AsF2O6PSe (No. 143) was studied in BEEF-vdW, where its energy of mixing from SeP2O6F2 and SeAs2O6F2 in the P-3 structure equals 2.374 meV/atom.